Calculated properties

formula & symmetry & system & theory & remark & result & lab value \\
\hline
triclinic ThCoI$_5$Br & P1 & - & r2SCAN+U & - & D$_{calc}$ 4.96 g cm⁻³; ΔE vs. competing phases 27 meV atom⁻¹ & - \\
monoclinic Al$_2$FeI$_8$ & C2/m & - & PBEsol+DMFT at 600 K & - & magnetic-ion contribution to the states at the poorer edge of that gap 7 % & - \\
rhombohedral ZrNa$_8$O$_6$ & R-3 & - & r2SCAN & - & average volume per atom 12.8 Å³/atom & - \\
rhombohedral calcium zirconium oxide & R3c & - & HSE06 & - & formation energy from the elements -3.42 eV atom⁻¹ & CaZrO3 (Pnma): formation enthalpy -1766.9 kJ/mol (298 K) \\
D022 Ni$_3$Mo & - & - & PBE & - & D$_{calc}$ 9.48 g cm⁻³; ΔE vs. competing phases 27 meV atom⁻¹; E$_{coh}$ 5.22 eV atom⁻¹; total density of states (TDOS) at E$_F$ 0.83 per eV per atom & - \\
trigonal Cu$_2$La$_4$S$_3$ & P-3m1 & - & r2SCAN & - & D$_{calc}$ 5.95 g cm⁻³; ΔE vs. competing phases 27 meV atom⁻¹; E$_{coh}$ 5.26 eV atom⁻¹; total density of states (TDOS) at E$_F$ 0.60 per eV per atom & - \\
orthorhombic gallium tantalate & Pnc2 & - & r2SCAN+rVV10 & - & average volume per atom 10.6 Å³/atom & - \\
Ni5ZnGa2 & Pmm2 & - & r2SCAN & - & computed bandgap energy 0.00 eV & - \\
KZnN & I4/mmm & - & r2SCAN & - & computed bandgap energy 0.58 eV & - \\
cubic Sn$_2$Na$_2$O$_3$ & I2$_1$3 & - & r2SCAN+rVV10 & - & net spin moment 0.00 Bohr magnetons per atom & - \\
orthorhombic FeMnO$_3$ & Pna2$_1$ & - & r2SCAN+U & - & average volume per atom 10.0 Å³/atom & - \\
hexagonal Gd2O3 & P-3m1 & - & the free ion's multiplets & - & free-ion μ$_{eff}$ of the f ion at 300 K 7.9 Bohr magnetons & - \\
V3HC2O2 & P-3m1 & - & PBE & - & average volume per atom 8.7 Å³/atom & - \\
tetragonal MoAlNa$_2$F$_6$ & I4/mmm & - & r2SCAN+U & - & D$_{calc}$ 3.03 g cm⁻³; ΔE vs. competing phases 435 meV atom⁻¹ & - \\
tetragonal Ti$_2$Ni$_2$Sr$_4$O$_{11}$ & P4/mmm & - & r2SCAN & - & formation energy from the elements -2.74 eV atom⁻¹ & - \\
cubic AuSr$_2$Sb & Fm-3m & - & r2SCAN & - & average volume per atom 30.7 Å³/atom & - \\
triclinic VCrCoO$_7$ & P1 & element: Li & r2SCAN & - & average lithium insertion voltage 4.00 V; Li insertion capacity 95 mAh/g & - \\
LiAgCu2I4 & P-42m & - & r2SCAN+rVV10 & - & formation energy from the elements -0.46 eV atom⁻¹ & - \\
CsCo2F7 & P4/mmm & - & r2SCAN+U & the magnetic order is undecided & maximum local moment m$_{max}$ 3.08 Bohr magnetons; net magnetization 0.00 T & - \\
TlNbOBr4 & P4 & - & r2SCAN & - & D$_{calc}$ 5.01 g cm⁻³; ΔE vs. competing phases 32 meV atom⁻¹; E$_{coh}$ 3.78 eV atom⁻¹ & - \\
tetragonal strontium copper tungstate & I4/m & - & r2SCAN & - & D$_{calc}$ 6.94 g cm⁻³; ΔE vs. competing phases 15 meV atom⁻¹; E$_{coh}$ 5.76 eV atom⁻¹ & - \\
Ti6CoGa2 & P-62m & - & PBE & - & computed bandgap energy 0.00 eV & - \\
orthorhombic HfTlCsO$_3$ & Cmcm & - & HSE06 & - & average volume per atom 22.5 Å³/atom & - \\
LiNi2H3 & C2/c & - & r2SCAN & - & average volume per atom 6.4 Å³/atom & - \\